Calculations on Ta2Al4C5 (R-3m) with r²SCAN yield an average Bader volume of Ta of 11.2 Å³, an average Bader volume of Al of 4.1 Å³ and an average Bader volume of C of 16.9 Å³. Calculations on C$_8$H$_{21}$NO$_4$S (P-1) with r²SCAN+rVV10 yield an average Bader volume of C of 8.6 Å³, an average Bader volume of H of 5.9 Å³, an average Bader volume of O of 17.0 Å³, an average Bader volume of N of 10.0 Å³ and an average Bader volume of S of 3.7 Å³. With r²SCAN, we obtain for ZrTaRu$_2$ (Fm-3m) an average Bader volume of Zr of 12.2 Å³, an average Bader volume of Ta of 14.6 Å³ and an average Bader volume of Ru of 19.4 Å³. With r²SCAN+rVV10, we obtain for AgNO$_2$ (C2) an average Bader volume of Ag of 18.2 Å³, an average Bader volume of N of 8.4 Å³ and an average Bader volume of O of 12.1 Å³. With r²SCAN, we obtain for Y$_4$RuSb (C2/c) an average Bader volume of Y of 22.1 Å³, an average Bader volume of Ru of 33.9 Å³ and an average Bader volume of Sb of 45.4 Å³. With r²SCAN+U+rVV10, we obtain for In4CrBr7 (C2/m) an average Bader volume of In of 28.1 Å³, an average Bader volume of Cr of 10.8 Å³ and an average Bader volume of Br of 33.8 Å³. With r²SCAN+rVV10, we obtain for InAlSb$_2$ (P-4m2) an average Bader volume of In of 26.8 Å³, an average Bader volume of Al of 10.6 Å³ and an average Bader volume of Sb of 44.8 Å³. With r²SCAN+U, we obtain for TiMoF6 (C2/m) an average Bader volume of Ti of 8.0 Å³, an average Bader volume of Mo of 12.9 Å³ and an average Bader volume of F of 15.7 Å³.